Computed values

When AlO3Y perovskite is calculated with r²SCAN, the computed band gap is 6.27 eV. When Sc5Zr2N9 in P4/mmm is calculated with r²SCAN, the magnetic moment per atom is 0.00 μB per atom. When the (001) surface of orthorhombic WO2 in Pnma is calculated with r²SCAN+U, the γ_surf is 1.70 J m⁻². When AsGa3S3 in Pc is calculated with DD-r²SCANH with spin-orbit coupling, the computed band gap is 3.06 eV. When a (211)-oriented half-Heusler MgPtSn surface is calculated with r²SCAN, the γ_surf is 1.17 J m⁻². We ran PBEsol on V_N^0 in N4NaScZr2 in R-3m (N-rich growth conditions) and found that its energy of formation is 3.16 eV. We ran r²SCAN on AlCLi in Fddd and found that its volumetric mass density is 2.46 g/cm3, its energy above the convex hull of competing phases is 46 meV atom⁻¹ and its E_coh is 4.45 eV/atom. We ran r²SCAN on LuN2Zr in Pmma and found that its volumetric mass density is 9.72 g/cm3, its energy above the convex hull of competing phases is 14 meV atom⁻¹, its E_coh is 6.91 eV/atom and its density of states at the Fermi energy is 0.21 per eV per atom. We ran r²SCAN+rVV10 on Ca3C16Br2 in R-3m and found that its bulk modulus is 117 GPa. When Cu4S20Sc10Tl5 in Cmcm is calculated with r²SCAN+rVV10, the volumetric mass density is 4.93 g/cm3, the energy above the convex hull of competing phases is 29 meV atom⁻¹, the E_coh is 4.94 eV/atom and the density of states at the Fermi energy is 0.14 per eV per atom. When CuNaTe in P63/mmc is calculated with HSE06, the computed band gap is 1.69 eV. We ran r²SCAN on a (11-20)-oriented AlO12P3W surface in R-3 and found that its γ_surf is 0.92 J m⁻². We ran r²SCAN on RuNbO4 in I41md and found that its enthalpy of formation is -2.13 eV/atom. When Gd3H8Lu4O8Sc in P-4m2 is calculated with r²SCAN, the enthalpy of formation is -2.42 eV/atom. We ran HSE06+D3 on InTe in C2/m and found that its magnetic moment per atom is 0.00 μB per atom. We ran r²SCAN on a (110)-oriented Nb4S4Si surface in I4/mcm and found that its γ_surf is 0.01 J m⁻². We ran r²SCAN+rVV10 on BeTe4Zn3 in I-42m and found that its modulus of rigidity (G) is 29 GPa and its Young's modulus is 73 GPa. When a (001)-oriented S2Sc3Si surface in Immm is calculated with RPBE, the non-dissociative NH3 adsorption energy with the RPBE functional is -0.61 eV. We ran r²SCAN+rVV10 on AlBr2I4Sb in P-1 and found that its average volume per atom is 39.2 Å^3/atom. We ran HSE06 on O32Sb2Sn23Sr7 in P1 and found that its average volume per atom is 19.0 Å^3/atom. When Mg5P10Si2Sn3 in I-4 is calculated with HSE06, the computed band gap is 2.30 eV. When GaIn3O6 in Ia-3 is calculated with an optimally tuned hybrid (PBE-based), the tuned short-range Hartree–Fock exchange fraction is 22.6 % and the spread of the Wannier function used for tuning is 1.39 Å². When CaHo2MgSe4 in I4/mmm (face: (0 0 1)) is calculated with r²SCAN, the weighted surface energy of the Wulff shape is 0.54 J m⁻², the ECS flatness is 1, the equilibrium crystal shape (ECS) elongation is 1.08, the sphericity of the Wulff shape is 0.84, the ΔEf (5 nm particle) is -1.769 eV/atom and the area fraction of {001} facets in the Wulff shape is 31 %. When a neutral Rh vacancy in Gd25Rh53 in P-3m1 is calculated with r²SCAN, the vacancy-induced change in total magnetic moment is -0.14 μ_B.